Calculated properties

RPBE on r2SCAN geometries run on hexagonal Zr in P6_3/mmc, Sb diffusion via vacancies, replacing zirconium, with a zirconium-site vacancy as its partner (remark: not checked against measurements) finished: barrier to migration parallel to the (001) plane = 0.94 eV, upper bound on the migration barrier for three-dimensional diffusion = 1.17 eV, E_saddle,max (solute hops) − E_min (solute–vacancy pair) = 0.94 eV, solute–vacancy binding energy (positive = attractive) = 0.22 eV
CCSD(T)//ωB97X-D3(BJ) run on gas-phase ion-pair formation e⁻ + InPhCl2 → InPhCl⁺ + Cl⁻ + e⁻ (remark: not checked against measurements) finished: thermodynamic threshold (T = 0 K) = 7.25 eV
DD-PBE0 on HSE06 geometries run on beta-Ga2O3 in C2/m, Al-on-Ga substitution complexed with a Fe-on-Ga substitution, charge +1, spin 2, on the Ga site with 6 O at a mean 2.00 Å and the Ga site with 6 O at a mean 2.00 Å, about C1 symmetry, nucleus: Fe with 6 O at 1.86 to 2.18 Å, part of the defect and with the most spin (remark: transition-metal guests' couplings missed their lab check; the ground state is unsure; the orbital term is left out, and may be large) finished: isotropic component of the ⁵⁷Fe A tensor = -16.8 MHz, ⁵⁷Fe dipolar hyperfine parameter A_dip (A∥ = A_iso + 2A_dip) = 3.39 MHz
r2SCAN-D4/SMD//B3LYP-D4 run on aqueous cleavage of the Si-As bond of SiF3-AsH2 (a cluster model of arsenic-doped silicon) by water, in neat water with 3 additional explicit waters, associative route (remark: this method missed its lab check; the change with temperature is unreliable) finished: log10(k_Eyring/s⁻¹) per bond at 80 °C in pure water = 6.1, log10(k_Eyring/s⁻¹) per bond at 160 °C in pure water = 5.8
optB88-vdW//rev-vdW-DF2 run on Rh(CH2CHCHCH2)Cp adsorbed on Rh(111) precovered with 10.2 O per nm², lateral cell area: 1.57 nm² (remark: the same calculation in rev-vdW-DF2 missed its lab check on clean surfaces) finished: formation energy (against Rh(CH2CHCHCH2)Cp(g)) = -1.63 eV, ΔE_ads relative to the clean surface (positive = weaker adsorption) = 1.18 eV
PBEsol on rescaled r2SCAN geometries run on cubic tantalum carbide (TaC) in Fm-3m, He bound to the C vacancy, He coordinated by 3 Ta and 3 C, vacancy formation energy included, He referenced to He gas and removed C to elemental C (remark: not checked against measurements) finished: E_sol (no ZPE) = 4.17 eV, solution energy including r2SCAN zero-point energy = 4.25 eV
HSE06 + one-dimensional multiphonon theory run on InGaZnO4 in P2/m, F on O's site next to interstitial F, with its cations ordered, on the O site with 2 Ga + 2 Zn neighbours at a mean 1.99 Å, net spin 2 μB at charge +2 and 1 μB at charge +1, in a metastable form at charge +1 (remark: from an extrapolated curve; such values missed their lab check badly, and real capture can be far faster) finished: direct nonradiative multiphonon hole capture cross section at T = 300 K, initial charge state +1 = 7.9e-22 cm², direct nonradiative multiphonon hole capture cross section at T = 450 K, initial charge state +1 = 2.1e-20 cm², nonradiative hole capture coefficient at 300 K, direct multiphonon emission, for a centre initially in charge state +1 = 6.5e-15 cm³/s, Ea of the hole-capture cross-section σp(T) around 300 K (initial charge state q = +1) = 0.24 eV
rev-vdW-DF2 run on Q³ α-cristobalite SiO2(101) surface (4.9 SiOH nm⁻²), band of the torsion of OH bonded to Si (one mode per cell) at the reacting site after the step O-H* + SiMe3(OMe) → O-SiMe2(OMe)* + CH4, A_cell = 1.6 nm² (remark: such values missed their lab check in r2SCAN+rVV10; the product may have lower forms; less sure, as it couples to atoms that were held) finished: harmonic normal-mode frequency = 625 1/cm
r²SCAN run on a-InGaZnO (In:Ga:Zn = 1:3:6), In atom (with a share of the trapped electrons; neighbours O at 2.13, 2.17, 2.27 and 2.36 Å; nearest metal Zn at 2.61 Å; 5.11 Å from the defect) at an O vacancy holding one H (charge -1; as H on metal; the missing O was bonded to 1 Ga and 2 Zn; nearest metals Ga at 1.8 Å, Zn at 1.9 Å, Zn at 2.5 Å, Ga at 2.9 Å and Zn at 3.4 Å) (remark: not checked against measurements; a learned potential made the glass; it may ionize in a larger cell; metals trap two of the electrons, and in HSE06 such forms are almost never as stable as charge +1; without the cell's charged background, about 0.2 eV higher per unit of positive charge; with the core hole its sign may differ) finished: In 1s binding energy shift without final-state effects, relative to the In average in the defect-free film = -0.21 eV, ΔEB(In 1s, initial state) with respect to the same site in the defect-free cell = -0.14 eV
r2SCAN with half a core hole run on amorphous In2O3, O atom (neighbours In at 2.04 Å (which has 4 O), In at 2.07 Å (5 O), In at 2.13 Å (5 O); 2.83 Å from the defect) at an O vacancy (charge +2; the missing O was bonded to 3 In; nearest metals In at 2.3 Å, In at 2.4 Å, In at 3.3 Å, In at 3.4 Å and In at 4.0 Å), 1 eV broadening, energy scale calibrated to ZnO's measured peak (remark: not checked against measurements; a learned potential made the glass; includes a lasting rearrangement of the glass) finished: O K-edge XAS peak cross-section (1st of 4 peaks) = 1.28 Mb, cross section at the 2nd of 4 maxima in the O K-edge NEXAFS = 0.77 Mb, O K-edge absorption cross section at the 3rd of 4 peaks = 0.61 Mb, photoabsorption cross-section σ at O K-edge peak 4 of 4 = 0.48 Mb
ωB97M-V/C-PCM//B3LYP-D4 run on F⁻-mediated oxidation of the Si-Si linkage of cluster SiH(SiH3)F-SiH3 (silicon model) by H2O2 in H2O, microsolvated by 3 additional waters, 1 M etchant with its components preassociated, oxidation via a stepwise route (remark: this method missed its lab check) finished: Gibbs free energy of the reactant complex relative to the separated reactants at 25 °C = 14.4 kJ mol⁻¹, free energy of the adduct intermediate relative to the isolated reactants at 25 °C = 13.3 kJ mol⁻¹, relative free energy ΔG of transition state 2 (3 H transfers accompanying Si–O formation and rupture of Si–Si and O–O) at 25 °C with the separated reactants taken as zero = 44.4 kJ mol⁻¹, G(product complex) − G(separated reactants) at 25 °C = -538.2 kJ mol⁻¹
r2SCAN+rVV10 run on monoclinic ZrO2(-111) hydroxylated to 4.5 bridged OH groups/nm², N atom (in C4H12HfN2; bonded to 2 C and Hf; accepting an H bond from O) of the adsorbed product of the step O-H* + O-Hf(NMe2)3* → (O)2Hf(NMe2)2* + HNMe2 (earlier: Hf(NMe2)4 binds at O-H and loses NMe2 as HNMe2), adsorbate coverage of 0.75 per nm² (remark: the product may have lower forms) finished: minimum N–C bond length = 1.45 Å, maximum bond distance r_max(N–C) = 1.46 Å, r(N-Hf) = 2.04 Å, H-to-acceptor distance in the hydrogen bond received from oxygen = 2.12 Å, z coordinate relative to the highest non-hydrogen atom of the slab without adsorbate = 2.1 Å
HSE06 ΔSCF on r2SCAN geometries run on alpha-Al2O3, Hf-on-Al substitution complexed with a vacant Al site, charge -2, atom: O with 2 Al at 1.75 to 1.85 Å and 1 Hf at 1.89 Å, 1.9 Å from the defect (remark: such values missed their lab check) finished: ΔEB(O 1s) relative to the perfect crystal = -1.14 eV
PBEsol on HSE06 geometries run on monoclinic HfO2 in P21/c, W on Hf's site next to Y on Hf's site, charge 0, spin 1/2, about C1 symmetry, nucleus: Y with 7 O at 2.16 to 2.35 Å, part of the defect, 3.31 Å from the atom with the most spin (remark: hardly checked against measurements for such a metal; the isotropic part lacks core polarization) finished: ⁸⁹Y isotropic hyperfine coupling constant = -4.65 MHz, anisotropic ⁸⁹Y hyperfine parameter b (A∥ = a + 2b) = -0.39 MHz
r2SCAN+rVV10//rev-vdW-DF2 run on (CH3)2NNH2* decomposition to CH3N(CH2)NH2* and H* on the (111) face of iridium carrying 3.1 acetylacetonate groups per square nanometer, 1.61 nm² cell, acac: acetylacetonate (remark: the same calculation in rev-vdW-DF2 missed its lab check on clean surfaces' barriers; the layer has a lower arrangement that the search missed; the layer rearranges into a higher form than its reference, and a lower one may exist; the search may have missed a lower arrangement of the layer) finished: forward barrier Ea,fwd, referenced to the adsorbed reactant = 0.75 eV, ETS relative to the gas-phase reactant = 0.23 eV
harmonic transition-state theory on RPBE//rev-vdW-DF2 run on CH3CH2I* → CH2CH2I* + H* on Mo(110) precovered with 4.5 N(CH3)2/nm², lateral cell area: 1.12 nm² (remark: the layer rearranges into a higher form than its reference, and a lower one may exist; a lower path, on which other bonds change too, may exist; may be too fast, as any rise to the separated fragments isn't counted; a reactant or product has no intact minimum) finished: base-10 logarithm of the reaction probability per incident gas molecule at 300 °C, if not blocked by the layer = -19.0
a mean-field microkinetic model on rev-vdW-DF2 (worse than guessing on published processes) run on thermal Ti(C6H6)2–SiH2I2 ALD cycle for TiSi2 on the Si/Ti-terminated (131) face of C54-TiSi2 (a < b < c), doses: 10 Pa for 2 s then 100 Pa for 10 s, with 5 s purges (remark: this model missed its lab check; the model has no sink for the precursor's carbon, so any that stays limits growth; saturation is unsure, as dense layers rebuild the surface; no growth of TiSi2, with solid SiC favoured; that may be false, as this functional puts deposition too far uphill) finished: net Si loading per cycle at T = 400 °C = 0.00 atoms/nm², net Ti loading per cycle at T = 400 °C = 0.00 atoms/nm²
ωB97M-V/SMD//B3LYP-D4 run on aqueous cleavage of the Si-N bond of the silicon oxynitride cluster model Si(OSiH3)(NH2)2-NHSiH3 by two HF, reactants plus 3 explicit H2O, preformed etchant complex conc. 1 M, associative mechanism (remark: this method missed its lab check) finished: G_rel of the 3rd intermediate (adduct, T = 25 °C, zero at isolated reactants) = -60.2 kJ mol⁻¹, ΔG(isolated reactants → TS4 with 2 H transfers) at 25 °C = -45.7 kJ mol⁻¹, free energy of the adduct INT4 relative to the isolated reactants at 25 °C = -73.7 kJ mol⁻¹, free energy of TS5 (2 H transfers) relative to isolated reactants at 25 °C = -48.6 kJ mol⁻¹, Gibbs free energy of the fifth intermediate (adduct) relative to the separated reactants at 25 °C = -86.2 kJ mol⁻¹, ΔG‡ of the Si-N bond-breaking transition state TS6 with respect to the separated reactants at 25 °C = -69.7 kJ mol⁻¹
r²SCAN run on a-InGaZnO (In:Ga:Zn = 3:1:1), Ga atom (bonded to 5 O; 3.99 Å from the defect) at interstitial H (charge +1; as a hydroxyl; nearest metals In at 2.4 Å, Zn at 2.5 Å, Zn at 2.6 Å, In at 2.6 Å and In at 2.6 Å) (remark: not checked against measurements; a learned potential made the glass; without the cell's charged background, about 0.2 eV higher per unit of positive charge; with the core hole its sign may differ) finished: Ga 1s binding energy shift without final-state effects, relative to the Ga average in the defect-free film = 0.11 eV, ΔEB(Ga 1s, initial state) with respect to the same site in the defect-free cell = 0.06 eV
transition-state theory on HSE06-D3(BJ)//r2SCAN+rVV10 run on SnF4(001), ligand transfer F* + AlCl2(CH3) → Cl* + AlFCl(CH3), which hands Cl to a top Sn atom (originally bonded to 6 F), 1.65 nm² cell (remark: r2SCAN+rVV10 missed its lab check on barriers; a higher saddle may lie on the way; the products lie above the transition state) finished: log10 of the surface reaction rate constant in s⁻¹ at 150 °C, from the adsorbed state = 8.6, log10 of the surface reaction rate constant in s⁻¹ at 250 °C, from the adsorbed state = 9.3, log10 of the surface reaction rate constant in s⁻¹ at 350 °C, from the adsorbed state = 9.9
rev-vdW-DF2 run on step CH3CH2OH* → CH3CHOH* + H* on hfac-precovered Ru(0001) (1.3 hfac/nm²), 1.59 nm² cell, hfac: hexafluoroacetylacetonate (remark: this method missed its lab check on clean surfaces' barriers) finished: forward barrier Ea,fwd, referenced to the adsorbed reactant = 0.85 eV, reverse activation energy relative to the separately adsorbed products = 0.78 eV
r2SCAN on r2SCAN+rVV10 geometries run on proton on O at the 180° domain wall on (110) in tetragonal PbTiO3, a, b lattice-matched to SrTiO3, defect charge +1 e, position (0.5, 0.5, 0) in fractions of the non-polar parent unit cell, 1 defect/91 Å² of domain wall (remark: not checked against measurements; uncorrected for its images' field, which can attract the wall) finished: trapping energy of the defect at the domain wall, positive if attractive = 0.178 eV, abs(ΔE) between the two domains = 0.001 eV
r2SCAN+rVV10 run on non-crystalline Si2N2O with functional groups at areal densities of 1.7 nm⁻² (NH2), 3.4 nm⁻² (OH) and 3.4 nm⁻² (NH), etch step (*N)(*O)2SiF + HF(g) + HF(g) → (*N)(*O)SiF2 + *OH + HF(g) (HF breaking the Si-O back bond, with a second HF as the proton's relay), Si centre, starting bond lengths Si–F 1.59 Å, Si–O 1.62 Å, Si–O 1.62 Å, Si–N 1.70 Å, 1.62 Å bond cleaved, surface area per cell 1.18 nm² (remark: one patch of a glass that a learned potential made; one site of one small amorphous model; the surface is metastable, as it has a lower form) finished: Si-F distance at the transition state (a bond that the reaction forms) = 2.04 Å, F-H distance at the transition state (a bond that the reaction forms) = 1.17 Å, O-H distance at the transition state (a bond that the reaction forms) = 1.00 Å, transition-state F-H bond length, shorter of the two bonds broken = 1.10 Å, F···H distance in the TS, longer of the two bonds that break = 1.59 Å, scissile Si–O bond length in the transition structure = 1.75 Å
ωB97M-V/SMD//B3LYP-D4 run on the aqueous oxidation of the Si-H bond of SiH2(GeH3)-H (a cluster model of SiGe) by ClO⁻, 3 further explicit waters, etchant at 1 mol/L, multistep oxidation (remark: this method missed its lab check; only the oxidant's O transfer was searched, and its Cl transfer may be much faster) finished: contribution of the gas-phase electronic energy to Δ‡G at T = 25 °C = -6.5 kJ mol⁻¹, solvation part of ΔG_act (continuum model, T = 25 °C) = 51.7 kJ mol⁻¹, ZPE correction to the activation free energy at 25 °C = 1.9 kJ mol⁻¹, thermal enthalpy term ΔH‡_therm of the Gibbs energy of activation at 25 °C = 1.6 kJ mol⁻¹, −TΔS‡ at 25 °C = 44.7 kJ mol⁻¹